Crystal & Symmetry & Case & Method & Result \\
\hline
xilingolite (Pb$_3$Bi$_2$S$_6$) & - & (010) slab, outermost layer Pb$_3$Bi$_2$S$_6$, subsurface Pb$_3$Bi$_2$S$_6$ & r2SCAN+rVV10 & outer atoms move out from slab middle (Bi) -0.16 Å \\
Cu$_2$InGaS$_4$ & I$\bar{4}$ & H interstitial & r2SCAN with HSE06 band edges & emission width at 300 K (hole capture at charge -1) 0.35 eV \\
monoclinic zirconium oxide & - & F-for-O substitution neighboring a F-for-O substitution & r²SCAN & lowest energy found relative to the nearest pair (charge +2, 3.97 Å apart) -0.06 eV; lowest energy found relative to the nearest pair (charge +2, 4.03 Å apart) -0.07 eV; lowest energy found relative to the nearest pair (charge +2, 4.81 Å apart) -0.01 eV; lowest energy found relative to the nearest pair (charge +2, 5.03 Å apart) -0.03 eV \\
VTe$_4$ & P4/mcc & (100) slab, outermost layer Te, subsurface Te and V & r2SCAN+rVV10 & surface energy 0.38 J/m² \\